{"compound": "(112̄0) trigonal ScAcTeO₆ surface", "space_group": "No. 149", "system": "5.4 Å film", "method": "PBEsol", "electron affinity χ [eV]": 4.44}
{"compound": "orthorhombic LaAt₃", "space_group": "No. 63", "system": "free-standing 2D crystal, 1 layer", "method": "GAM", "electron affinity χ [eV]": 4.45}